First-principles data

| Compound | Space group | Functional | Result |
|---|---|---|---|
| ordered InP0.75Sb0.25 | R3m, No. 160 | rev-vdW-DF2 | G_Hill 23.81 GPa; isotropic Young's modulus in the Voigt–Reuss–Hill (VRH) scheme 62.00 GPa; stiffness matrix element C11 87.80 GPa; stiffness matrix element C12 37.62 GPa; stiffness matrix element C13 30.08 GPa; stiffness matrix element C33 98.19 GPa |
| Mo5W | Cmmm, No. 65 | HSE | calculated energy gap 0.00 eV |